Computed values

Task: estimate the DFT-PBEsol result for a neutral Zr-on-Ir antisite defect in CaZrIr$_2$ in P4/mmm (32-atom cell).
Answer: electronic density of states near the Fermi level (within about 0.4 eV) 0.518 states/eV per atom

Q: What does DFT-HSE06 give for Y2HfN3 in P-3m1?
A: The electronic density of states near the Fermi level (within about 0.4 eV) is 0.159 states/eV per atom.

Q: What does DFT-r2SCAN give for a (101)-oriented surface of TaV$_2$Mn$_3$ in P4/mmm (8.3 Å film)?
A: The E$_{vac}$ − E$_F$ is 4.04 eV.

Task: estimate the BLYP result for a neutral Ta vacancy defect in ZrTa$_2$Al$_4$ in I4/mmm (28-atom cell).
Answer: electronic density of states near the Fermi level (within about 0.4 eV) 0.534 states/eV per atom

Q: What does MACE-MPA-0 (machine-learned potential) give for a neutral Ir-on-Mn antisite defect in NbMnRuIr in F$\bar{4}$3m (32-atom cell, from the pure elements)?
A: The energy of formation is 1.12 eV.

Task: estimate the DFT (LDA) result for a Mg-on-Ni substitution in CsCl-type NiAl (1 in 16).
Answer: electronic density of states near the Fermi level (within about 0.4 eV) 0.411 states/eV per atom

Q: What does r²SCAN+D3(BJ)-ATM give for a free-standing 2D crystal of ordered ScOCl$_{0.5}$Br$_{0.5}$ in Pmm2 (2 layers)?
A: The electron effective mass m* is 1.17 m₀.

Q: What does SCAN+rVV10 give for a Se-on-N substitution in AgBC$_4$N$_4$ in P$\bar{4}$3m (1 in 16) (remark: doubtful: it includes the strain energy of another functional's geometry)?
A: The ΔE$_{sub}$ is 2.96 eV.